First-principles data

At the hybrid DFT (HSE06) level, a regular Si-Si bond with added H near the interface of SiO2 on Si(001) (0.2 Å into the a-SiO₂ from interface 2) (remark: one site in one model; the passivant doesn't stay bonded at the defect; the defect moves or rebonds away from this site) shows a net spin magnetic moment in charge state +1 of 0.00 μB, a nearest-neighbor distance of the H atom, to Si, charge state +1 of 1.626 Å and an atomic charge of H in the intrinsic atomic orbital basis, charge state +1 of -0.15 e.

According to optB88-vdW//rev-vdW-DF2, adsorbed CH₄ on Ni/Si-terminated NiSi(111) (remark: the same calculation in rev-vdW-DF2 missed its lab check on binding energies) has a harmonic Gibbs free energy of adsorption at 10 Pa and 200 °C of 0.60 eV, a harmonic Gibbs free energy of adsorption at 10 Pa and 300 °C of 0.75 eV and a harmonic Gibbs free energy of adsorption at 10 Pa and 400 °C of 0.90 eV.

According to HSE06 on r2SCAN geometries, a Ga atom (neighbours O at 1.82, 1.86 and 1.91 Å; nearest metal Zn at 2.87 Å; 2.62 Å from the defect) with the most spin in its sphere at an O vacancy holding one H (charge 0; as H on metal; the missing O was bonded to 1 In, 1 Ga and 2 Zn; nearest metals Ga at 1.8 Å, Zn at 2.1 Å, In at 2.4 Å, Zn at 2.6 Å and Ga at 2.6 Å) in amorphous InGaZnO4 (cooled at 270 K/ps) (remark: not checked against measurements; a learned potential made the glass; this method's Ga and In couplings were 30 to 70% too small in two measured radicals; the isotropic part lacks core polarization; this form is never the stable one in HSE06) has an isotropic hyperfine coupling a_iso of gallium-69 of 1123 MHz, a principal value of A(⁶⁹Ga) with the smallest magnitude of 1062 MHz, an intermediate-magnitude ⁶⁹Ga A-tensor principal component of 1064 MHz and a gallium-69 principal hyperfine parameter A of largest magnitude of 1245 MHz.

According to DFT (LDA), the perovskite phase of SrHfO₃ (epitaxial (001) film, in-plane biaxial strain of +1%, orthorhombic Pnma, pseudocubic cell with a ≤ b) (remark: not checked against measurements) has a unit-cell dimension a of 4.077 Å, a lattice constant b of 4.077 Å, a unit cell parameter c of 4.007 Å, a volume per f.u. of 66.60 Å^3 and an avg. ∠M–X–M (X = anion linking MX₆ octahedra) of 156.0 deg.

At the PBE0-D3(BJ)/SMD//B3LYP-D4 with no outer waters level, the aqueous conversion of [Cu(HO2)2(H2O)3] (square pyramidal, doublet, ligand bound by 2 O, protonated at O ×2) to [Cu(HO2)2(H2O)2] (square planar, doublet, ligand bound by 2 O, protonated at O ×2) (balanced by liquid water; ligand, in any protonation state: peroxide) (remark: not checked against measurements) shows a ΔG⦵ at 25 °C of -2.6 kJ/mol.

According to LC-ωPBE-D3(BJ)/SMD//B3LYP-D4, HF₂⁻-induced splitting of SiH₂F-GeH₃ (SiGe model cluster) at its Si–Ge bond under aqueous conditions (explicit solvation by 3 further H2O, 1 mol dm⁻³ etchant, by an associative mechanism) (remark: this method missed its lab check; in ωB97M-V/SMD it lies below a neighboring minimum, so is no barrier from that side) has a ΔG_TS4 relative to the sum of the isolated reactants (transfer of 2 H, T = 25 °C) of 42.5 kJ/mol.

At the r2SCAN+rVV10 level, the etch step (*CH2)2(*O)SiF + HF(g) + HF(g) → (*CH2)(*O)SiF2 + *CH3 + HF(g) (HF breaking the Si-C back bond, with a second HF as the proton's relay; CH2 in place of two of the site's O neighbours) on α-cristobalite SiO₂(101) with 4.9 ≡Si-OH per nm² (one OH per surface Si bearing it) (A = 1.63 nm² per surface cell) shows a lower bound on the imaginary frequency of the first-order saddle point of 703 cm-1.

At the DFT (r2SCAN) level, an O vacancy defect in monoclinic hafnium oxide (oxygen site having 4 hafnium neighbours, mean distance 2.20 Å, excess of spin-up over spin-down worth 0 μB at charge 0 and 1 μB at charge -1) (remark: the host also self-traps holes; such values missed their lab check) shows a 0 K emission peak width (FWHM) for capture of a VBM hole by the -1 charge state of 0.46 eV.

According to r2SCAN+rVV10, benzene adsorbed on bare α-MoO3(010) (coverage 0.77 per nm², intact) has a minimum nonbonded C(ads)···O(surf) distance of 3.10 Å.

At the r2SCAN+rVV10 level, GaEt3 adsorbed on fluorinated wurtzite ZnO(10-10), with 11.9 F per nm² (molecular adsorption, coverage 0.75 nm⁻²) (remark: partly dissociated, with a bond stretched by over 18%; the surface is metastable, as it has a lower form; at best metastable, as a reacted form is lower in r2SCAN+rVV10; a bond of the surface opens) shows a slab deformation energy of 1.66 eV, an energy cost of distorting the adsorbate from its free geometry to its adsorbed geometry of 1.80 eV, an interaction energy of the deformed adsorbate and surface of -4.78 eV and a nonlocal dispersion component of E_ads of -0.50 eV.

According to PBE0-D3(BJ)//ωB97X-D3(BJ), SH⁻ formation from gaseous LaCl₂(SH) by electron-induced ion-pair dissociation, leaving LaCl₂⁺ (remark: not checked against measurements) has a thermochemical threshold E_th(0 K) of 7.67 eV.

At the r2SCAN+rVV10 level, (cyclopentadienyl)trimethoxohafnium adsorbed on a-Al₂O₃ with a surface OH coverage of 7.2 per nm² (slab cell with a surface area of 1.11 nm²) (remark: not checked against measurements; one patch of a glass that a learned potential made; the slab has a lower form) shows an energy change on adsorption of the intact molecule (negative if bound) of -2.03 eV.